Computed values

| Compound | Space group | System | Theory | Remark | γ_surf [J m⁻²] |
|---|---|---|---|---|---|
| cubic Co₄InO₈ | F4̄3m, No. 216 | (001)-oriented surface, 12.2 Å thin film | HSE | doubtful: it includes the strain energy of another functional's geometry | 0.17 |
| tetragonal Ti₂IrSi₂ | P4/mbm, No. 127 | (100)-oriented surface, 6.1 Å thin film | r²SCAN | - | 2.33 |
| Rb2ZnAsH | P21/m | (100) surface, 13.4 Å film | HSE | - | 0.12 |
| tetragonal HfTa₄Si₃ | I4/mcm, No. 140 | (101)-oriented surface, 4.5 Å thin film | r²SCAN | - | 2.09 |